monolayer WSSe (Se side down) in contact with Os(10-10) / r2SCAN+rVV10 / unrelaxed work of adhesion 1.459 J/m^2 / interfacial spacing 2.422 Å / contact work function 5.137 eV / vacuum level with the sheet relative to that without it -0.160 eV
monolayer PtSe<sub>2</sub> in contact with TiSe<sub>2</sub> / r2SCAN+rVV10 / unrelaxed work of adhesion 0.270 J/m^2 / interfacial spacing 3.342 Å / contact work function 5.527 eV / vacuum level with the sheet relative to that without it -0.158 eV